With HSE12, we obtain for BaSrGe (F-43m) a volume per atom of 40.7 A^3/atom.

With PBEsol+D3, we obtain for ordered Cd0.2Mg0.6Zn0.2S0.4Te0.6 (Cm) ((001) in-plane biaxial strain of -0.8%) a total energy per atom referenced to zero strain of 0.532 meV atom⁻¹ and an average in-plane stress (σxx + σyy)/2 (tensile > 0) of -0.432 GPa.

With r2SCAN+D3(BJ), we obtain for SrCaBr4 (P2/m) a volume per atom of 34.6 A^3/atom.

With PBEsol+D3(BJ), we obtain for MgCdS2 (R3m) (+1.5% biaxial strain in the (0001) plane, other dimensions held) a total energy per atom referenced to zero strain of 4.615 meV atom⁻¹ and an average in-plane stress (σxx + σyy)/2 (tensile > 0) of 2.047 GPa.

Calculations on TaSi (Pnma) (-0.5% uniaxial strain parallel to [001]) with DFT-r2SCAN yield a cell length a of 6.412 angstrom, a cell parameter along the b axis of 3.831 angstrom, a lattice parameter c of 4.927 angstrom, a D_calc of 11.47 g/cm3, an average distance from each atom to its closest neighbor of 2.489 angstrom and a minimum first-shell distance around Ta of 2.567 angstrom.

Calculations on NaBeAs (P-6m2) (cell parameters taken from NaBeP) with DFT-HSE06 yield a lowest Γ-point phonon frequency excluding acoustic modes (imaginary reported as negative) of 141.4 1/cm.

With MACE-MPA-0 (machine-learned potential), we obtain for Zr3Sc3Ru2Rh4 (I4/mmm) a C44 of 54.48 GPa, a polycrystalline Poisson's ratio ν (Hill average) of 0.329, a polycrystalline longitudinal sound velocity of 5.325 km/s, an isotropic aggregate VS of 2.688 km/s and a θD^el of 347.1 K.

With DFT-r2SCAN, we obtain for GdVO4 (I41/a) a lowest Γ-point phonon frequency excluding acoustic modes (imaginary reported as negative) of 113.7 1/cm.

Calculations on Mg2VO3 (Immm) with DFT-PBEsol yield an isotropic aggregate VS of 5.219 km/s and a θD^el of 816.1 K.

Calculations on LiPbIrH6 (F-43m) with DFT-HSE06 (remark: without LO-TO splitting) yield a maximum zone-center phonon frequency (no LO-TO splitting) of 2046 1/cm.

With SevenNet-l3i5 (machine-learned potential), we obtain for Zr2C (P-3m1) (cell parameters taken from Nb2C) a lowest Γ-point phonon frequency excluding acoustic modes (imaginary reported as negative) of 189.4 1/cm.

With DFT (LDA), we obtain for CsKCu2Cd2S4 (Cmm2) a volume per atom of 23.1 A^3/atom.

Calculations on TaW2Cr (Imm2) with DFT-r2SCAN yield a volume per atom of 15.3 A^3/atom.

Calculations on TiPtPd2 (P4/mmm) with vdW-DF2 (remark: doubtful: the average over energy may be far from the value at the Fermi level itself, and can even change the other way) yield a density of states within about 0.2 eV of the Fermi energy of 0.675 states/eV per atom and an average Fermi velocity of 1.979 10⁵ m/s.

With DFT-r2SCAN, we obtain for MoPd4 (I4/m) a density of states within about 0.2 eV of the Fermi energy of 0.791 states/eV per atom.

With DFT-PBEsol, we obtain for B5N2P2As (R3m) a density of states within about 0.2 eV of the Fermi energy of 0.036 states/eV per atom.

With DFT-r2SCAN, we obtain for CaTlInBr3Cl (Cm) a D_calc of 4.339 g/cm3, an average distance from each atom to its closest neighbor of 2.908 angstrom, a cell length a of 14.14 angstrom, a cell parameter along the b axis of 4.256 angstrom, a lattice parameter c of 9.062 angstrom and an angle between the a and c axes of the conventional cell of 117.1 degrees.

With DFT-PBEsol, we obtain for Ag2CuAl (P4mm) a density of states within about 0.2 eV of the Fermi energy of 0.258 states/eV per atom, an average Fermi velocity of 10.89 10⁵ m/s, a Hill shear modulus of 36.64 GPa, a VRH-averaged elastic modulus E of 100.2 GPa, a C11 of 146.1 GPa and a C12 of 112.8 GPa.

With r2SCAN+D3(BJ), we obtain for PoAlGaS4 (I-4) (remark: doubtful: it includes the strain energy of another functional's geometry) a PoAl2S4–PoGa2S4 mixing energy (I4/m endmembers as reference) of 1.896 meV atom⁻¹.

Calculations on ordered SrGe2Sb1.5As0.5 (Cm) (cell parameters taken from Sr2Sn4Sb3As) with PET-OMAD-S (machine-learned potential) yield a lowest Γ-point phonon frequency excluding acoustic modes (imaginary reported as negative) of 31.60 1/cm.

Calculations on NbTi3Sb2P2 (P3m1) (-1.5% uniaxial strain parallel to [0001]) with DFT-HSE06 yield a theoretical bandgap energy of 0.00 eV.

With GFN1-xTB (tight binding), we obtain for Ga3P2As (I-4m2) a volume per atom of 23.0 A^3/atom.

With TASK, we obtain for ordered In0.75Al0.25Sb0.25As0.75 (Pmm2) an orientationally averaged effective hole mass (harmonic average) of 0.143 m₀.

Calculations on ordered Ti3Mo0.5W0.5Co2 (I4/mmm) with EAM (force field) yield a lowest Γ-point phonon frequency excluding acoustic modes (imaginary reported as negative) of 74.49 1/cm.